Relaxed structures from a DFT study of Ru at the coincidence interface of Ir(111) with N-terminated TiN(111)

They can include metastable forms and reference structures, such as a clean host or a free molecule. Learned potentials proposed many of the starting structures, and made any amorphous part.

A slab (Ir93N52RuTi39), relaxed in r2SCAN with the first 42 atoms held:
185
Lattice="10.8748 0 0 -5.4374 9.4178 0 0 0 32.82" pbc="T T F"
Ti 7.55 0.943 12.436
Ti 2.505 2.425 12.401
Ti 5.468 3.04 12.425
Ti 3.389 5.272 12.439
Ti 1.255 7.512 12.445
Ti 4.16 8.182 12.442
Ti -3.866 8.955 12.449
Ti 4.538 0.226 12.466
Ti -0.409 1.743 12.467
Ti 8.428 3.881 12.514
Ti 0.479 4.67 12.451
Ti 6.262 5.952 12.511
Ti -1.74 6.808 12.533
N 2.851 0.74 13.329
N 0.884 2.955 13.33
N 3.794 3.553 13.324
N 10.812 0.065 13.394
N 5.825 1.366 13.387
N 6.695 4.219 13.409
N -1.159 5.136 13.415
N 1.765 5.807 13.392
N 4.616 6.474 13.442
N -3.465 7.292 13.416
N -0.461 7.974 13.44
N 8.801 2.199 13.454
N 2.506 8.688 13.609
Ir -0.15 0.739 15.307
Ir 2.589 0.84 15.314
Ir 7.947 0.832 15.347
Ir 5.299 0.951 15.302
Ir -1.645 3.09 15.284
Ir 1.109 3.146 15.314
Ir 3.842 3.274 15.309
Ir 6.533 3.368 15.304
Ir -0.319 5.431 15.304
Ir 2.393 5.567 15.305
Ir 5.172 5.687 15.282
Ir -4.112 7.881 15.308
Ir -1.414 7.909 15.284
Ir 1.184 7.924 15.351
Ir 3.858 7.929 15.352
Ir -2.922 5.562 15.462
N 2.924 0.715 6.504
N 5.857 1.442 6.509
N 8.78 2.174 6.516
N 0.831 2.898 6.504
N 3.767 3.619 6.5
N 6.696 4.344 6.516
N -1.258 5.071 6.519
N 1.671 5.795 6.51
N 4.605 6.518 6.514
N -3.348 7.238 6.519
N -0.422 7.961 6.517
N 2.508 8.69 6.512
N 5.434 9.413 6.511
Ti 1.253 1.207 7.239
Ti 4.18 1.926 7.234
Ti 2.092 4.101 7.235
Ti 5.021 4.828 7.249
Ti 2.931 7 7.25
Ti 9.198 0.483 7.252
Ti 7.103 2.654 7.256
Ti -0.842 3.379 7.255
Ti -2.929 5.551 7.268
Ti 0 6.269 7.261
Ti 5.859 7.729 7.258
Ti -2.092 8.445 7.256
Ti 0.834 9.168 7.251
N 4.594 0.233 8.787
N 7.529 0.961 8.792
N -0.42 1.693 8.786
N 2.508 2.411 8.777
N 5.444 3.137 8.788
N 8.366 3.868 8.808
N 0.41 4.591 8.793
N 3.35 5.306 8.782
N 6.28 6.03 8.807
N -1.682 6.755 8.811
N 1.252 7.483 8.793
N 4.181 8.206 8.792
N -3.767 8.924 8.794
Ti 10.839 0.026 9.909
Ti 2.919 0.706 9.874
Ti 5.848 1.399 9.902
Ti 8.75 2.167 9.927
Ti 0.819 2.911 9.877
Ti 3.781 3.62 9.864
Ti 6.695 4.333 9.918
Ti -1.253 5.077 9.928
Ti 1.711 5.805 9.904
Ti 4.616 6.544 9.922
Ti -3.357 7.245 9.926
Ti -0.402 7.939 9.932
Ti 2.51 8.686 9.913
N 9.194 0.479 11.139
N 1.239 1.211 11.084
N 4.181 1.914 11.078
N 7.115 2.635 11.124
N -0.839 3.384 11.118
N 2.102 4.109 11.08
N 5.026 4.821 11.108
N 0.012 6.288 11.13
N 2.932 7.006 11.136
N 5.836 7.729 11.127
N -2.102 8.445 11.119
N 0.84 9.166 11.138
N -2.93 5.551 11.16
Ir 1.196 0.067 17.505
Ir 3.901 0.079 17.518
Ir 6.591 0.082 17.53
Ir 9.327 0.066 17.531
Ir -0.204 2.394 17.506
Ir 2.515 2.421 17.494
Ir 7.92 2.41 17.502
Ir 5.216 2.454 17.501
Ir -1.57 4.73 17.545
Ir 1.133 4.743 17.502
Ir 3.85 4.79 17.504
Ir 6.554 4.807 17.537
Ir -2.876 7.149 17.547
Ir -0.174 7.114 17.515
Ir 2.508 7.119 17.531
Ir 5.24 7.165 17.499
Ir 1.156 1.636 19.73
Ir 3.873 1.649 19.74
Ir 6.591 1.647 19.722
Ir 9.309 1.632 19.724
Ir -0.21 3.986 19.732
Ir 2.514 3.99 19.722
Ir 5.231 3.998 19.732
Ir 7.948 3.99 19.737
Ir 1.161 6.337 19.732
Ir 3.873 6.346 19.722
Ir 6.587 6.345 19.736
Ir -2.919 8.694 19.743
Ir -0.188 8.707 19.744
Ir 2.521 8.697 19.727
Ir 5.239 8.699 19.72
Ir -1.567 6.343 19.751
Ir -0.206 0.85 21.955
Ir 2.516 0.862 21.963
Ir 5.242 0.853 21.96
Ir 7.953 0.851 21.959
Ir -1.57 3.206 21.961
Ir 1.164 3.204 21.952
Ir 3.875 3.205 21.959
Ir 6.58 3.212 21.958
Ir -2.923 5.561 21.966
Ir -0.196 5.55 21.963
Ir 2.519 5.565 21.954
Ir 5.232 5.56 21.964
Ir -4.276 7.918 21.952
Ir -1.562 7.911 21.98
Ir 1.166 7.917 21.965
Ir 3.88 7.905 21.958
Ir 1.157 0.061 24.144
Ir 3.888 0.075 24.149
Ir 6.59 0.067 24.14
Ir -2.926 7.13 24.147
Ir -0.187 7.135 24.148
Ir 9.318 0.045 24.182
Ir -0.223 2.412 24.167
Ir 2.536 2.432 24.166
Ir 7.931 2.439 24.184
Ir 5.226 2.468 24.215
Ir -1.569 4.78 24.15
Ir 1.178 4.787 24.154
Ir 3.877 4.779 24.197
Ir 6.54 4.774 24.223
Ir 2.552 7.102 24.21
Ir 5.21 7.087 24.214
Ir 1.135 1.616 26.328
Ir 3.847 1.621 26.31
Ir 6.622 1.596 26.303
Ru 9.291 1.621 26.317
Ir 2.391 3.918 26.305
Ir -0.232 3.983 26.328
Ir 7.987 3.994 26.303
Ir 1.128 6.33 26.308
Ir -1.534 6.351 26.325
Ir 6.716 6.418 26.3
Ir -2.902 8.719 26.327
Ir -0.175 8.713 26.324
Ir 2.499 8.744 26.301
Ir 5.254 8.727 26.301

A slab (Ir93N52RuTi39), relaxed in r2SCAN with the first 42 atoms held:
185
Lattice="10.8748 0 0 -5.4374 9.4178 0 0 0 32.82" pbc="T T F"
Ti 7.55 0.943 12.436
Ti 2.505 2.425 12.401
Ti 5.468 3.04 12.425
Ti 3.389 5.272 12.439
Ti 1.255 7.512 12.445
Ti 4.16 8.182 12.442
Ti -3.866 8.955 12.449
Ti 4.538 0.226 12.466
Ti -0.409 1.743 12.467
Ti 8.428 3.881 12.514
Ti 0.479 4.67 12.451
Ti 6.262 5.952 12.511
Ti -1.74 6.808 12.533
N 2.851 0.74 13.329
N 0.884 2.955 13.33
N 3.794 3.553 13.324
N 10.812 0.065 13.394
N 5.825 1.366 13.387
N 6.695 4.219 13.409
N -1.159 5.136 13.415
N 1.765 5.807 13.392
N 4.616 6.474 13.442
N -3.465 7.292 13.416
N -0.461 7.974 13.44
N 8.801 2.199 13.454
N 2.506 8.688 13.609
Ir -0.15 0.739 15.307
Ir 2.589 0.84 15.314
Ir 7.947 0.832 15.347
Ir 5.299 0.951 15.302
Ir -1.645 3.09 15.284
Ir 1.109 3.146 15.314
Ir 3.842 3.274 15.309
Ir 6.533 3.368 15.304
Ir -0.319 5.431 15.304
Ir 2.393 5.567 15.305
Ir 5.172 5.687 15.282
Ir -4.112 7.881 15.308
Ir -1.414 7.909 15.284
Ir 1.184 7.924 15.351
Ir 3.858 7.929 15.352
Ir -2.922 5.562 15.462
N 2.924 0.715 6.504
N 5.857 1.442 6.508
N 8.78 2.174 6.515
N 0.831 2.898 6.504
N 3.767 3.619 6.5
N 6.696 4.344 6.517
N -1.258 5.071 6.519
N 1.671 5.795 6.51
N 4.605 6.517 6.514
N -3.348 7.238 6.519
N -0.422 7.96 6.516
N 2.508 8.69 6.511
N 5.434 9.413 6.511
Ti 1.253 1.207 7.239
Ti 4.18 1.926 7.234
Ti 2.092 4.101 7.236
Ti 5.02 4.828 7.249
Ti 2.931 7 7.25
Ti 9.198 0.482 7.252
Ti 7.104 2.653 7.256
Ti -0.842 3.379 7.256
Ti -2.929 5.551 7.268
Ti 0 6.269 7.261
Ti 5.859 7.729 7.259
Ti -2.091 8.445 7.256
Ti 0.834 9.167 7.251
N 4.594 0.233 8.786
N 7.529 0.962 8.791
N -0.42 1.693 8.786
N 2.507 2.41 8.777
N 5.444 3.136 8.787
N 8.366 3.868 8.808
N 0.41 4.591 8.793
N 3.35 5.306 8.782
N 6.28 6.029 8.807
N -1.682 6.755 8.811
N 1.252 7.483 8.793
N 4.181 8.206 8.791
N -3.767 8.923 8.794
Ti 10.839 0.026 9.909
Ti 2.919 0.706 9.874
Ti 5.849 1.399 9.901
Ti 8.75 2.166 9.927
Ti 0.819 2.91 9.877
Ti 3.781 3.621 9.865
Ti 6.695 4.334 9.918
Ti -1.253 5.077 9.928
Ti 1.711 5.804 9.905
Ti 4.616 6.544 9.923
Ti -3.357 7.244 9.927
Ti -0.402 7.938 9.931
Ti 2.51 8.685 9.913
N 9.194 0.479 11.138
N 1.239 1.211 11.084
N 4.182 1.914 11.078
N 7.115 2.634 11.123
N -0.84 3.385 11.118
N 2.102 4.109 11.08
N 5.026 4.821 11.108
N 0.012 6.288 11.13
N 2.931 7.006 11.136
N 5.836 7.729 11.127
N -2.101 8.446 11.119
N 0.84 9.166 11.137
N -2.93 5.551 11.16
Ir 1.194 0.067 17.502
Ir 3.899 0.08 17.514
Ir 6.59 0.082 17.528
Ir 9.325 0.065 17.529
Ir -0.205 2.394 17.506
Ir 2.515 2.422 17.493
Ir 7.919 2.409 17.498
Ir 5.214 2.458 17.501
Ir -1.57 4.728 17.543
Ir 1.135 4.745 17.504
Ir 3.849 4.792 17.514
Ir 6.554 4.806 17.541
Ir -2.876 7.148 17.545
Ir -0.173 7.11 17.513
Ir 2.507 7.117 17.534
Ir 5.238 7.162 17.504
Ir 1.156 1.637 19.727
Ir 3.873 1.642 19.728
Ir 6.592 1.644 19.716
Ir 9.309 1.633 19.725
Ir -0.209 3.986 19.73
Ir 2.51 3.986 19.74
Ir 5.237 3.996 19.747
Ir 7.949 3.988 19.735
Ir 1.157 6.339 19.739
Ir 6.591 6.347 19.737
Ir 3.873 6.353 19.735
Ir -2.915 8.698 19.73
Ir -0.199 8.709 19.729
Ir 2.517 8.7 19.725
Ir 5.238 8.702 19.72
Ir -1.568 6.341 19.75
Ir 5.238 0.847 21.949
Ir -4.278 7.922 21.949
Ir -0.21 0.854 21.957
Ir 2.515 0.861 21.956
Ir 7.954 0.854 21.96
Ir -1.569 3.201 21.96
Ir 1.164 3.204 21.956
Ir 3.874 3.201 21.967
Ir 6.579 3.209 21.954
Ir -0.201 5.546 21.968
Ir -2.92 5.559 21.966
Ir 2.512 5.566 21.967
Ir 5.239 5.561 21.975
Ir -1.566 7.915 21.968
Ir 1.163 7.922 21.962
Ir 3.878 7.911 21.959
Ir 3.884 0.067 24.15
Ir 1.161 4.772 24.146
Ir -2.92 7.125 24.147
Ir 1.131 0.081 24.157
Ir 6.603 0.084 24.162
Ir 9.312 0.099 24.203
Ir -0.236 2.406 24.207
Ir 2.532 2.437 24.17
Ir 7.958 2.416 24.19
Ir 5.233 2.456 24.188
Ir -1.576 4.757 24.169
Ir 3.904 4.762 24.224
Ir 6.562 4.759 24.196
Ir -0.206 7.131 24.151
Ir 2.529 7.119 24.166
Ir 5.22 7.105 24.179
Ir 1.201 1.628 26.312
Ir 3.854 1.597 26.309
Ir 6.604 1.679 26.295
Ir -0.2 4.037 26.309
Ir 2.448 3.986 26.303
Ir 7.927 3.959 26.297
Ir -1.574 6.336 26.331
Ir 1.166 6.337 26.328
Ru 3.842 6.401 26.29
Ir 6.633 6.398 26.305
Ir -2.928 8.707 26.335
Ir -0.191 8.721 26.331
Ir 2.487 8.653 26.301
Ir 5.259 8.66 26.309

A slab (Ir93N52RuTi39), relaxed in r2SCAN with the first 42 atoms held:
185
Lattice="10.8748 0 0 -5.4374 9.4178 0 0 0 32.82" pbc="T T F"
Ti 7.55 0.943 12.436
Ti 2.505 2.425 12.401
Ti 5.468 3.04 12.425
Ti 3.389 5.272 12.439
Ti 1.255 7.512 12.445
Ti 4.16 8.182 12.442
Ti -3.866 8.955 12.449
Ti 4.538 0.226 12.466
Ti -0.409 1.743 12.467
Ti 8.428 3.881 12.514
Ti 0.479 4.67 12.451
Ti 6.262 5.952 12.511
Ti -1.74 6.808 12.533
N 2.851 0.74 13.329
N 0.884 2.955 13.33
N 3.794 3.553 13.324
N 10.812 0.065 13.394
N 5.825 1.366 13.387
N 6.695 4.219 13.409
N -1.159 5.136 13.415
N 1.765 5.807 13.392
N 4.616 6.474 13.442
N -3.465 7.292 13.416
N -0.461 7.974 13.44
N 8.801 2.199 13.454
N 2.506 8.688 13.609
Ir -0.15 0.739 15.307
Ir 2.589 0.84 15.314
Ir 7.947 0.832 15.347
Ir 5.299 0.951 15.302
Ir -1.645 3.09 15.284
Ir 1.109 3.146 15.314
Ir 3.842 3.274 15.309
Ir 6.533 3.368 15.304
Ir -0.319 5.431 15.304
Ir 2.393 5.567 15.305
Ir 5.172 5.687 15.282
Ir -4.112 7.881 15.308
Ir -1.414 7.909 15.284
Ir 1.184 7.924 15.351
Ir 3.858 7.929 15.352
Ir -2.922 5.562 15.462
Ru 3.349 5.317 5.542
N 3.765 3.632 6.379
N 1.682 5.794 6.384
N 4.597 6.515 6.391
N 2.928 0.727 6.497
N 5.844 1.455 6.502
N 8.78 2.175 6.505
N 0.845 2.908 6.515
N 6.681 4.353 6.526
N -1.243 5.077 6.511
N -3.356 7.238 6.511
N -0.415 7.955 6.508
N 2.509 8.675 6.519
N 5.432 9.4 6.503
Ti 4.169 1.949 7.247
Ti 9.206 0.494 7.265
Ti 1.254 1.184 7.253
Ti 7.106 2.643 7.27
Ti -0.856 3.382 7.272
Ti -2.908 5.566 7.28
Ti 0.023 6.268 7.267
Ti 5.849 7.714 7.27
Ti -2.089 8.447 7.26
Ti 0.813 9.18 7.263
Ti 2.03 4.046 7.383
Ti 5.102 4.811 7.397
Ti 2.911 7.084 7.396
N 4.596 0.242 8.754
N 7.526 0.968 8.774
N -0.425 1.686 8.768
N 2.508 2.423 8.752
N 5.438 3.151 8.762
N 8.375 3.867 8.79
N 0.429 4.589 8.765
N 3.35 5.307 8.788
N 6.269 6.024 8.777
N -1.673 6.75 8.778
N 1.264 7.477 8.765
N 4.173 8.195 8.764
N -3.776 8.921 8.761
Ti 10.831 0.017 9.916
Ti 2.914 0.704 9.878
Ti 5.851 1.405 9.909
Ti 8.753 2.164 9.932
Ti 0.81 2.897 9.897
Ti 3.78 3.628 9.907
Ti 6.712 4.33 9.938
Ti -1.246 5.076 9.935
Ti 1.717 5.804 9.941
Ti -3.358 7.237 9.929
Ti -0.4 7.945 9.929
Ti 2.505 8.696 9.932
Ti 4.605 6.533 9.956
N 9.194 0.481 11.141
N 1.239 1.205 11.08
N 4.179 1.911 11.076
N 7.118 2.633 11.126
N -0.839 3.382 11.12
N 2.1 4.104 11.089
N 5.029 4.82 11.118
N 0.011 6.29 11.128
N 2.931 7.009 11.147
N 5.84 7.73 11.126
N -2.101 8.447 11.105
N 0.834 9.17 11.136
N -2.923 5.553 11.155
Ir 1.196 0.067 17.503
Ir 3.901 0.079 17.518
Ir 6.591 0.082 17.528
Ir 9.327 0.065 17.527
Ir -0.204 2.394 17.505
Ir 2.517 2.421 17.496
Ir 7.919 2.41 17.497
Ir 5.213 2.456 17.503
Ir -1.57 4.728 17.542
Ir 1.135 4.745 17.504
Ir 3.849 4.79 17.509
Ir 6.552 4.806 17.538
Ir -2.876 7.149 17.547
Ir -0.175 7.114 17.514
Ir 2.507 7.117 17.531
Ir 5.239 7.162 17.5
Ir 1.156 1.637 19.725
Ir 3.873 1.646 19.742
Ir 6.591 1.645 19.716
Ir 9.309 1.633 19.723
Ir -0.21 3.986 19.728
Ir 2.51 3.987 19.735
Ir 5.235 3.996 19.744
Ir 7.948 3.988 19.732
Ir -1.568 6.343 19.748
Ir 1.159 6.338 19.734
Ir 6.588 6.345 19.732
Ir 3.872 6.35 19.734
Ir -2.92 8.693 19.741
Ir -0.189 8.707 19.742
Ir 2.519 8.699 19.721
Ir 5.239 8.7 19.714
Ir -4.277 7.92 21.948
Ir -0.209 0.852 21.95
Ir 2.512 0.86 21.963
Ir 5.243 0.851 21.958
Ir 7.955 0.852 21.954
Ir -1.569 3.202 21.957
Ir 1.163 3.204 21.956
Ir 3.874 3.2 21.972
Ir 6.58 3.211 21.954
Ir -0.2 5.549 21.963
Ir -2.922 5.56 21.962
Ir 2.514 5.568 21.967
Ir 5.236 5.563 21.972
Ir -1.564 7.91 21.977
Ir 1.165 7.92 21.963
Ir 3.878 7.908 21.953
Ir 1.133 0.065 24.147
Ir 3.891 0.069 24.146
Ir 1.175 4.784 24.148
Ir -2.926 7.13 24.139
Ir -0.191 7.14 24.143
Ir 6.608 0.077 24.161
Ir 9.313 0.072 24.176
Ir -0.237 2.404 24.189
Ir 2.531 2.43 24.16
Ir 7.952 2.42 24.18
Ir 5.229 2.465 24.197
Ir -1.579 4.757 24.153
Ir 3.88 4.78 24.199
Ir 6.541 4.772 24.197
Ir 2.55 7.107 24.193
Ir 5.207 7.092 24.191
Ir 1.175 1.6 26.3
Ir 3.845 1.604 26.306
Ir 6.618 1.667 26.287
Ir 2.386 3.916 26.294
Ir -0.226 4.027 26.299
Ir 7.923 3.958 26.29
Ir -1.55 6.345 26.325
Ir 1.113 6.336 26.303
Ir 6.707 6.415 26.293
Ir -2.915 8.71 26.327
Ir -0.167 8.719 26.328
Ir 2.554 8.706 26.286
Ir 5.191 8.693 26.289

A slab (Ir93N52RuTi39), relaxed in r2SCAN with the first 42 atoms held:
185
Lattice="10.8748 0 0 -5.4374 9.4178 0 0 0 32.82" pbc="T T F"
Ti 7.55 0.943 12.436
Ti 2.505 2.425 12.401
Ti 5.468 3.04 12.425
Ti 3.389 5.272 12.439
Ti 1.255 7.512 12.445
Ti 4.16 8.182 12.442
Ti -3.866 8.955 12.449
Ti 4.538 0.226 12.466
Ti -0.409 1.743 12.467
Ti 8.428 3.881 12.514
Ti 0.479 4.67 12.451
Ti 6.262 5.952 12.511
Ti -1.74 6.808 12.533
N 2.851 0.74 13.329
N 0.884 2.955 13.33
N 3.794 3.553 13.324
N 10.812 0.065 13.394
N 5.825 1.366 13.387
N 6.695 4.219 13.409
N -1.159 5.136 13.415
N 1.765 5.807 13.392
N 4.616 6.474 13.442
N -3.465 7.292 13.416
N -0.461 7.974 13.44
N 8.801 2.199 13.454
N 2.506 8.688 13.609
Ir -0.15 0.739 15.307
Ir 2.589 0.84 15.314
Ir 7.947 0.832 15.347
Ir 5.299 0.951 15.302
Ir -1.645 3.09 15.284
Ir 1.109 3.146 15.314
Ir 3.842 3.274 15.309
Ir 6.533 3.368 15.304
Ir -0.319 5.431 15.304
Ir 2.393 5.567 15.305
Ir 5.172 5.687 15.282
Ir -4.112 7.881 15.308
Ir -1.414 7.909 15.284
Ir 1.184 7.924 15.351
Ir 3.858 7.929 15.352
Ir -2.922 5.562 15.462
Ru 4.189 1.922 5.336
N 2.997 0.781 6.412
N 5.773 1.466 6.413
N 3.795 3.526 6.41
N 0.012 0.006 6.496
N 8.765 2.177 6.497
N 0.839 2.894 6.485
N 6.694 4.342 6.497
N -1.255 5.07 6.506
N 1.681 5.774 6.492
N 4.612 6.503 6.499
N -3.33 7.252 6.502
N -0.417 7.964 6.496
N 2.499 8.693 6.494
Ti 1.252 1.219 7.244
Ti 2.089 4.085 7.241
Ti 2.936 6.995 7.248
Ti 9.197 0.484 7.251
Ti 7.098 2.668 7.258
Ti -0.856 3.377 7.265
Ti 5.037 4.832 7.26
Ti -2.917 5.564 7.275
Ti 0.013 6.253 7.268
Ti 5.868 7.734 7.258
Ti -2.068 8.442 7.262
Ti 0.834 9.152 7.259
Ti 4.189 1.923 7.692
N 3.358 5.287 8.744
N 4.595 0.227 8.785
N 7.511 0.965 8.754
N -0.419 1.693 8.753
N 2.507 2.412 8.779
N 5.449 3.133 8.787
N 8.37 3.865 8.774
N 0.415 4.593 8.761
N 6.281 6.029 8.773
N -1.682 6.756 8.779
N 1.254 7.483 8.757
N 4.182 8.206 8.762
N -3.752 8.938 8.758
Ti 10.831 0.021 9.906
Ti 2.885 0.672 9.946
Ti 8.775 2.165 9.922
Ti 0.845 2.911 9.879
Ti 3.771 3.667 9.938
Ti 6.687 4.309 9.923
Ti -1.253 5.078 9.925
Ti 1.699 5.827 9.902
Ti 4.613 6.55 9.918
Ti -3.371 7.22 9.927
Ti -0.414 7.966 9.93
Ti 2.517 8.682 9.913
Ti 5.893 1.392 9.966
N 9.197 0.478 11.133
N 1.229 1.212 11.091
N 4.182 1.913 11.097
N 7.127 2.637 11.131
N -0.846 3.386 11.112
N 2.096 4.117 11.087
N 5.031 4.831 11.118
N 0.017 6.281 11.123
N 2.932 7.008 11.13
N 5.835 7.729 11.12
N -2.105 8.436 11.128
N 0.846 9.154 11.149
N -2.922 5.556 11.153
Ir 1.195 0.067 17.503
Ir 3.901 0.079 17.517
Ir 6.59 0.082 17.528
Ir 9.326 0.064 17.526
Ir -0.204 2.393 17.505
Ir 2.517 2.42 17.495
Ir 7.919 2.41 17.498
Ir 5.213 2.456 17.502
Ir -1.571 4.727 17.541
Ir 1.134 4.745 17.504
Ir 3.848 4.79 17.509
Ir 6.553 4.806 17.538
Ir -2.876 7.148 17.547
Ir -0.175 7.113 17.514
Ir 2.507 7.117 17.531
Ir 5.238 7.162 17.499
Ir 1.156 1.637 19.725
Ir 3.873 1.646 19.742
Ir 6.591 1.645 19.716
Ir 9.309 1.633 19.722
Ir -0.21 3.986 19.728
Ir 2.51 3.987 19.735
Ir 5.235 3.996 19.744
Ir 7.948 3.988 19.732
Ir -1.568 6.343 19.749
Ir 1.158 6.338 19.734
Ir 3.871 6.35 19.733
Ir 6.588 6.345 19.732
Ir -2.92 8.693 19.741
Ir -0.189 8.707 19.742
Ir 2.519 8.698 19.721
Ir 5.239 8.7 19.714
Ir -4.278 7.92 21.948
Ir -0.21 0.852 21.95
Ir 2.512 0.86 21.963
Ir 5.243 0.851 21.958
Ir 7.955 0.851 21.954
Ir -1.569 3.202 21.957
Ir 1.163 3.204 21.956
Ir 3.874 3.199 21.972
Ir 6.58 3.21 21.953
Ir -0.2 5.548 21.963
Ir -2.922 5.559 21.962
Ir 2.514 5.568 21.967
Ir 5.235 5.562 21.972
Ir -1.564 7.91 21.977
Ir 1.165 7.919 21.963
Ir 3.878 7.908 21.953
Ir 1.133 0.065 24.147
Ir 3.891 0.068 24.146
Ir 1.174 4.784 24.148
Ir -2.926 7.13 24.139
Ir -0.192 7.14 24.143
Ir 6.608 0.076 24.161
Ir 9.312 0.072 24.175
Ir -0.237 2.404 24.189
Ir 2.531 2.43 24.16
Ir 7.952 2.42 24.18
Ir 5.228 2.465 24.197
Ir -1.58 4.757 24.153
Ir 3.879 4.78 24.199
Ir 6.541 4.772 24.198
Ir 2.55 7.106 24.193
Ir 5.206 7.092 24.191
Ir 1.174 1.6 26.3
Ir 3.845 1.604 26.306
Ir 6.617 1.667 26.287
Ir 2.385 3.916 26.294
Ir -0.227 4.027 26.299
Ir 7.923 3.958 26.29
Ir -1.55 6.345 26.325
Ir 1.113 6.336 26.303
Ir 6.707 6.415 26.292
Ir -2.915 8.71 26.328
Ir -0.168 8.718 26.328
Ir 2.555 8.705 26.286
Ir 5.191 8.693 26.289

A slab (Ir92N52RuTi39), relaxed in r2SCAN with the first 42 atoms held:
184
Lattice="10.8748 0 0 -5.4374 9.4178 0 0 0 32.82" pbc="T T F"
Ti 7.55 0.943 12.436
Ti 2.505 2.425 12.401
Ti 5.468 3.04 12.425
Ti 3.389 5.272 12.439
Ti 1.255 7.512 12.445
Ti 4.16 8.182 12.442
Ti -3.866 8.955 12.449
Ti 4.538 0.226 12.466
Ti -0.409 1.743 12.467
Ti 8.428 3.881 12.514
Ti 0.479 4.67 12.451
Ti 6.262 5.952 12.511
Ti -1.74 6.808 12.533
N 2.851 0.74 13.329
N 0.884 2.955 13.33
N 3.794 3.553 13.324
N 10.812 0.065 13.394
N 5.825 1.366 13.387
N 6.695 4.219 13.409
N -1.159 5.136 13.415
N 1.765 5.807 13.392
N 4.616 6.474 13.442
N -3.465 7.292 13.416
N -0.461 7.974 13.44
N 8.801 2.199 13.454
N 2.506 8.688 13.609
Ir -0.15 0.739 15.307
Ir 2.589 0.84 15.314
Ir 7.947 0.832 15.347
Ir 5.299 0.951 15.302
Ir -1.645 3.09 15.284
Ir 1.109 3.146 15.314
Ir 3.842 3.274 15.309
Ir 6.533 3.368 15.304
Ir -0.319 5.431 15.304
Ir 2.393 5.567 15.305
Ir 5.172 5.687 15.282
Ir -4.112 7.881 15.308
Ir -1.414 7.909 15.284
Ir 1.184 7.924 15.351
Ir 3.858 7.929 15.352
Ir -2.922 5.562 15.462
N 2.925 0.716 6.504
N 5.857 1.443 6.51
N 8.781 2.174 6.516
N 0.832 2.898 6.504
N 3.768 3.619 6.501
N 6.696 4.344 6.516
N -1.258 5.071 6.519
N 1.672 5.795 6.51
N 4.605 6.518 6.514
N -3.348 7.238 6.519
N -0.422 7.961 6.517
N 2.509 8.69 6.512
N 5.435 9.414 6.512
Ti 1.253 1.207 7.239
Ti 4.18 1.926 7.235
Ti 2.093 4.101 7.236
Ti 5.021 4.828 7.249
Ti 9.198 0.483 7.252
Ti 7.104 2.654 7.256
Ti -0.841 3.379 7.256
Ti -2.928 5.551 7.268
Ti 0.001 6.269 7.261
Ti 2.932 7 7.25
Ti 5.859 7.729 7.259
Ti -2.091 8.445 7.256
Ti 0.834 9.168 7.252
N 4.594 0.233 8.787
N 7.529 0.961 8.792
N -0.42 1.693 8.787
N 2.508 2.411 8.778
N 5.444 3.137 8.788
N 8.366 3.868 8.808
N 0.41 4.591 8.793
N 3.35 5.306 8.783
N 6.28 6.03 8.807
N -1.681 6.755 8.812
N 1.252 7.483 8.794
N 4.181 8.206 8.792
N -3.766 8.923 8.794
Ti 10.839 0.026 9.908
Ti 2.92 0.706 9.874
Ti 5.849 1.399 9.902
Ti 8.751 2.166 9.926
Ti 0.819 2.911 9.877
Ti 3.782 3.62 9.865
Ti 6.695 4.333 9.918
Ti -1.253 5.076 9.927
Ti 1.712 5.804 9.904
Ti 4.617 6.544 9.922
Ti -3.357 7.244 9.926
Ti -0.401 7.939 9.931
Ti 2.511 8.685 9.914
N 9.194 0.479 11.139
N 1.239 1.211 11.084
N 4.182 1.914 11.078
N 7.115 2.635 11.124
N -0.839 3.385 11.119
N 2.102 4.109 11.08
N 5.027 4.821 11.108
N 0.012 6.287 11.13
N 2.932 7.006 11.136
N 5.837 7.729 11.127
N -2.101 8.445 11.119
N 0.84 9.166 11.138
N -2.93 5.551 11.16
Ir 1.195 0.067 17.502
Ir 3.901 0.079 17.517
Ir 6.59 0.082 17.529
Ir 9.327 0.065 17.527
Ir -0.204 2.394 17.504
Ir 2.516 2.421 17.496
Ir 7.919 2.41 17.498
Ir 5.213 2.455 17.502
Ir -1.57 4.728 17.544
Ir 1.135 4.745 17.503
Ir 3.849 4.79 17.509
Ir 6.553 4.806 17.539
Ir -2.876 7.149 17.548
Ir -0.174 7.114 17.515
Ir 2.507 7.117 17.532
Ir 5.238 7.162 17.501
Ir 1.157 1.638 19.727
Ir 3.872 1.647 19.743
Ir 6.59 1.646 19.717
Ir 9.31 1.633 19.722
Ir -0.211 3.987 19.724
Ir 2.511 3.986 19.737
Ir 5.237 3.997 19.739
Ir 7.948 3.988 19.733
Ir 1.158 6.337 19.734
Ir 3.872 6.35 19.734
Ir 6.589 6.346 19.733
Ir -2.92 8.692 19.737
Ir -0.189 8.708 19.742
Ir 2.519 8.698 19.721
Ir 5.24 8.701 19.714
Ir -1.567 6.343 19.75
Ir -4.276 7.922 21.948
Ir -0.208 0.853 21.95
Ir 2.511 0.866 21.967
Ir 5.24 0.852 21.958
Ir 7.955 0.853 21.954
Ir -1.568 3.203 21.956
Ir 1.168 3.2 21.962
Ir 3.866 3.195 21.981
Ir 6.578 3.211 21.955
Ir -0.199 5.547 21.963
Ir -2.922 5.56 21.962
Ir 2.513 5.566 21.966
Ir 5.235 5.562 21.973
Ir -1.564 7.912 21.978
Ir 1.164 7.919 21.964
Ir 3.879 7.908 21.954
Ir 1.14 0.077 24.143
Ir 3.884 0.079 24.143
Ir 1.183 4.771 24.146
Ir -2.925 7.133 24.138
Ir -0.19 7.139 24.141
Ir 6.605 0.079 24.159
Ir 9.315 0.073 24.174
Ir -0.227 2.406 24.181
Ru 2.533 2.43 24.177
Ir 7.953 2.42 24.178
Ir 5.214 2.465 24.195
Ir -1.578 4.757 24.151
Ir 3.874 4.769 24.188
Ir 6.54 4.771 24.197
Ir 2.552 7.103 24.191
Ir 5.207 7.093 24.19
Ir 1.182 1.606 26.292
Ir 3.838 1.611 26.299
Ir 6.618 1.667 26.282
Ir 2.391 3.908 26.287
Ir -0.222 4.025 26.296
Ir 7.926 3.957 26.287
Ir -1.547 6.346 26.321
Ir 1.112 6.34 26.299
Ir 6.708 6.417 26.29
Ir -2.916 8.714 26.326
Ir -0.169 8.719 26.323
Ir 2.553 8.707 26.282
Ir 5.19 8.687 26.284
